Calculated properties

One impact of a neutral 15 eV He atom on bare W(100) (incident along the normal, on a line that passes 1.45 Å from W at the top and 1.35 Å from W 1.5 Å below the top, slab at 0 K, depths below the host's highest atom, negative above it) was studied in r2SCAN molecular dynamics (remark: one trajectory, not a mean), where its kinetic energy of the slab (at 243.2 fs) equals 2.52 eV.
One impact of a neutral 14.3 eV Xe atom on bare Pt(111) (incident at 45° from the normal, on a line that passes 1.17 Å from Pt at the top and 1.94 Å from Pt at the top, slab at 0 K, depths below the host's highest atom, negative above it) was studied in r2SCAN molecular dynamics (remark: one trajectory, not a mean), where its kinetic energy of the slab (at 84.3 fs) equals 1.32 eV, its kinetic energy of the slab (at 92.6 fs) equals 3.50 eV, its kinetic energy of the slab (at 134.2 fs) equals 3.09 eV, its kinetic energy of the slab (at 173.5 fs) equals 2.57 eV, its kinetic energy of the slab (at 232 fs) equals 2.06 eV and its kinetic energy of the slab (at 271.1 fs) equals 2.24 eV.
Within r2SCAN molecular dynamics, one impact of a neutral 25 eV Ar atom on bare silicon (100) with p(2×2) dimer buckling (incident along the normal, on a line that passes 1.31 Å from Si 0.7 Å below the top and 0.90 Å from Si 1.4 Å below the top, slab at 0 K, depths below the host's highest atom, negative above it) (remark: one trajectory, not a mean) is found to have a kinetic energy of the slab (at 37.3 fs) of 12.48 eV, a kinetic energy of the slab (at 63.4 fs) of 11.66 eV, a kinetic energy of the slab (at 135 fs) of 6.35 eV, a kinetic energy of the slab (at 219 fs) of 8.57 eV, a kinetic energy of the slab (at 303 fs) of 8.46 eV and a kinetic energy of the slab (at 351 fs) of 6.43 eV.
One impact of a neutral 15 eV Ar atom on clean (110)-oriented molybdenum surface (normal incidence, aimed 0.1 Å from the center of the widest gap in the top layer, impact parameters 1.56 and 1.72 Å to two top-layer Mo atoms, slab temperature 0 K, depth measured from the topmost host atom (negative above it)) was studied in r2SCAN molecular dynamics (remark: one trajectory, not a mean), where its kinetic energy of the slab (at 1.3 fs) equals 0.00 eV, its kinetic energy of the slab (at 8.9 fs) equals 0.00 eV, its kinetic energy of the slab (at 16.6 fs) equals 0.00 eV, its kinetic energy of the slab (at 24.4 fs) equals 0.01 eV, its kinetic energy of the slab (at 32.9 fs) equals 0.12 eV and its kinetic energy of the slab (at 41.6 fs) equals 1.38 eV.
Within r2SCAN molecular dynamics, one impact of a neutral 25 eV Ar atom on fluorinated ($\bar{1}$11) surface of monoclinic HfO$_2$ with 18.3 fluorine atoms per square nanometer (incident along the normal, aimed at a point 0.1 Å from the highest Hf atom, on a line that passes 0.54 Å from F 1.8 Å above the top and 0.10 Å from Hf at the top, slab at 0 K, depths below the host's highest atom, negative above it) (remark: one trajectory, not a mean) is found to have a kinetic energy of the slab (at 1.2 fs) of 0.00 eV, a kinetic energy of the slab (at 7.1 fs) of 0.00 eV, a kinetic energy of the slab (at 13.1 fs) of 0.07 eV, a kinetic energy of the slab (at 19.7 fs) of 3.31 eV, a kinetic energy of the slab (at 21.4 fs) of 5.48 eV and a kinetic energy of the slab (at 30.5 fs) of 14.81 eV.
One impact of a neutral 5 eV Ar atom on (0001) graphite surface (approach at 60° from perpendicular, extrapolated incoming path passing two first-layer C atoms at 1.38 and 1.31 Å, target temperature 0 K, depth increasing inward from the highest host atom) was studied in r2SCAN molecular dynamics (remark: the total energy wasn't well conserved; one trajectory, not a mean), where its kinetic energy of the slab (at 88.4 fs) equals 0.53 eV, its kinetic energy of the slab (at 119.6 fs) equals 0.57 eV, its kinetic energy of the slab (at 135.2 fs) equals 0.46 eV, its kinetic energy of the slab (at 150.7 fs) equals 0.51 eV, its kinetic energy of the slab (at 181.9 fs) equals 0.83 eV and its kinetic energy of the slab (at 223.5 fs) equals 0.95 eV.
One impact of a neutral 25 eV Cl atom on rearranged form of amorphous SiO2 with F (incidence: normal, impact parameters: 0.56 Å (F, 1.4 Å deep) and 0.92 Å (Si, 2.3 Å deep), slab temperature: 0 K, depth origin: topmost host atom, positive downward) was studied in r2SCAN molecular dynamics (remark: one trajectory, not a mean; a learned potential made the glass), where its kinetic energy of the slab (at 39.7 fs) equals 13.23 eV, its kinetic energy of the slab (at 60.7 fs) equals 12.27 eV, its kinetic energy of the slab (at 102.2 fs) equals 6.07 eV, its kinetic energy of the slab (at 140.7 fs) equals 5.37 eV, its kinetic energy of the slab (at 176.7 fs) equals 5.96 eV and its kinetic energy of the slab (at 218.7 fs) equals 5.65 eV.
Within r2SCAN molecular dynamics, one impact of a neutral 5 eV H atom on clean (111)-oriented copper surface (normal incidence, aimed 0.1 Å from the topmost Cu atom, impact parameters 0.10 Å to top-layer Cu and 1.36 Å to Cu lying 2.1 Å below the top, slab temperature 0 K, depth measured from the topmost host atom (negative above it)) (remark: the total energy wasn't well conserved; one trajectory, not a mean; leaves out the loss to the electrons, which may be larger) is found to have a kinetic energy of the slab (at 0.3 fs) of 0.00 eV, a kinetic energy of the slab (at 2.2 fs) of 0.00 eV, a kinetic energy of the slab (at 4 fs) of 0.00 eV, a kinetic energy of the slab (at 6.2 fs) of 0.05 eV, a kinetic energy of the slab (at 6.5 fs) of 0.11 eV and a kinetic energy of the slab (at 8.5 fs) of 0.35 eV.